Simulation summary

Within r²SCAN ΔSCF on r²SCAN+rVV10 geometries, a C atom (in C6H4N3; bonded to N and 2 C; one of 2 alike) of reacted benzotriazole (split into C6H4N3 (on Zr) and H (on O)) on hydroxylated (1̄11) surface of monoclinic ZrO₂ with 4.5 bridging OH groups per nm² (at a coverage of 0.75/nm²) (remark: not checked against measurements; other products may be lower) is found to have a core-level C 1s binding-energy shift (relative to C bonded to N and 2 C in gaseous benzotriazole, 1.36, 1.39 and 1.41 Å from its heavy neighbours) of -1.59 eV, an initial-state part of the C 1s shift (relative to C bonded to N and 2 C in gaseous benzotriazole, 1.36, 1.39 and 1.41 Å from its heavy neighbours) of -0.41 eV and a final-state (screening) part of the C 1s shift (relative to C bonded to N and 2 C in gaseous benzotriazole, 1.36, 1.39 and 1.41 Å from its heavy neighbours) of -1.18 eV. Within LAK on r²SCAN geometries, an H atom (neighbours In at 1.89 Å (which has 5 O), In at 2.16 Å (5 O); nearest O at 2.76 and 2.83 Å; H at 1.79 Å) at an O vacancy holding two H (charge +2; as one H on metal and a hydroxyl; the missing O was bonded to 3 In and 1 Zn; nearest metals In at 2.0 Å, In at 2.5 Å, In at 2.6 Å, Zn at 2.6 Å and In at 3.6 Å) in amorphous multicomponent oxide with In, Ga and Zn cations in a mole ratio of 5:1:3 (remark: such values missed their lab check, which had only other elements; a learned potential made the glass) is found to have a nuclear quadrupole coupling constant C_Q of ²H of 0.046 MHz and a η (EFG) of 0.19. the aqueous conversion of [CoCl5(OH)]³⁻ (octahedral, singlet) to [CoCl5(OH)]³⁻ (octahedral, quintet) was studied in r²SCAN-D4/SMD//B3LYP-D4 with no outer waters (remark: not checked against measurements; a closed shell was kept, though an open one is lower), where its standard Gibbs energy difference (products − reactants) at 25 °C equals -16.5 kJ/mol. a neutral B atom interacting with a neutral Au atom in vacuum (pair energy minus the sum of the isolated-atom energies, lowest state found) was studied in scalar-relativistic MP2 (remark: not checked against measurements), where its interaction energy at a separation of 0.5 Å equals 632.2 eV, its interaction energy at a separation of 0.6 Å equals 361.6 eV, its interaction energy at a separation of 0.7 Å equals 211.5 eV, its interaction energy at a separation of 0.8 Å equals 122.7 eV, its interaction energy at a separation of 0.9 Å equals 71.57 eV and its interaction energy at a separation of 1 Å equals 41.61 eV. A full inhibitor layer of acetic acid (bound by AcOH + OH* → C2H3O2* + H2O) on disordered RuO₂ adlayer on Ru(0001) with surface OH coverage of 3.8 per nm² (model of native RuOx on Ru) (1.57 nm² periodic slab, molecular surface concentration 3.8 nm⁻²) was studied in RPBE//r²SCAN+rVV10 (remark: r2SCAN+rVV10 missed its lab check on layers' densities and losses; its electronic state is in doubt; one patch of a glass that a learned potential made; sensitive to the site), where its mean ΔE_rxn per molecule equals 0.14 eV and its reaction energy for refilling the vacancy left by the most weakly bound molecule equals 0.24 eV. Within optB88-vdW//rev-vdW-DF2, bond scission in CCHCHCHCC* to give CHCHCHCC* and C* on a β-Mo₂N(001) slab terminated by Mo and N atoms (remark: not checked against measurements) is found to have a reaction energy relative to isolated adsorbed species, without coadsorbate interactions of -0.61 eV. Within PBEsol ΔSCF on r²SCAN+rVV10 geometries, a Ru atom (in C8H10O2Ru; bonded to 6 C, and to 2 Co of the surface) of the adsorbed product of the step Ru(dmbd)(CO)3 → Ru(dmbd)(CO)2* + CO* (dmbd = 2,3-dimethylbutadiene) on pristine cobalt (0001) substrate (at a coverage of 1.19/nm²) (remark: not checked against measurements; the product may have lower forms; less sure for a transition metal in a compound) is found to have a core-level Ru 3d5/2 binding-energy shift (relative to Ru bonded to 7 C in gaseous Ru(dmbd)(CO)3, after adding the adsorbate-free surface's work function) of -2.13 eV. a free-standing (001) film of 6 cation layers cut from tetragonal (P42/nmc) HfO2 (indexed on a 3.6 × 3.6 × 5.2 Å cell, with 2 × (O replaced by 2 F) on each face per 25 Å² cell) was studied in r²SCAN+rVV10 (remark: not checked against measurements; it may have no barrier to the lower form; only metastable; the k-mesh can miss a band edge), where its mean IE of the two faces equals 8.26 eV, its depth of the conduction band minimum below the vacuum level, averaged over both faces equals 3.67 eV and its calculated band gap Eg (counting any surface states) equals 4.59 eV.